Computed values

CsGaS3 (space group Cc) by r²SCAN -> net magnetic moment 0.00 μB per atom
Ca6As (space group R-3m) by r²SCAN -> net magnetic moment 0.12 μB per atom